DFT results

YbNi4Cd (F-43m) by r2SCAN+SOC → volume 13.8 Å³ per atom
KNaCdO2 (C2/m) by PBEsol → elastic Debye temperature 293.0 K